Calculated properties

Sn2S3Se (#26) by PBE+D3(BJ) -> volume 23.4 Å3/atom
fcc Pt (0 0 1), 4.0 Å film by WC+SOC -> density of states N(E) averaged over approximately EF ± 0.2 eV 1.758 states/eV per atom
MnVO4 (Cmmm), (100) surface, 12.6 Å film by LDA -> E_vac − EF 6.60 eV
Mo2Te3S (#8), two-dimensional (2D) nanosheet, 1 layer by HSE06@PBE (remark: doubtful) -> valence band maximum below the vacuum level 5.35 eV
TaC (F-43m), (110) surface, 17.0 Å film by r2SCAN+rVV10 -> E_vac − EF 4.19 eV [measured: TaC (Fm-3m): work function 3.8 eV]
Ni4Pt2GeSi5 (#6) by PBE -> density of states N(E) averaged over approximately EF ± 0.4 eV 0.288 states/eV per atom, enthalpy of mixing ΔH_mix from the Pm end members Ni6GeSi5 and Pt6GeSi5 21.66 meV per atom
HfPtS4 (#10), two-dimensional (2D) nanosheet, 1 layer by PW91 (remark: doubtful: the cell's symmetry or starting geometry may have kept it from a lower structure) -> calculated electronic band gap 0.89 eV
In2SeS (#187) by GW (G0W0 from PBE) -> calculated electronic band gap 1.13 eV
NaLaO2, slab model of the (110) surface, about 8 Å thick, with Lu for the outermost La by HSE06@PBE -> EA 2.09 eV
Ta2AsP (Imm2), (010) surface, 5.1 Å film by LDA -> density of states N(E) averaged over approximately EF ± 0.2 eV 0.788 states/eV per atom
ThSi2-type BaGe2 (1 1 0), 5.0 Å film by PW91 (remark: doubtful: it includes the strain energy of another functional's geometry) -> E_surf 0.42 J m-2
Mg5Zn2O7 (1 0 0) (#12), 9.4 Å film by r2SCAN -> valence band maximum below the vacuum level 4.79 eV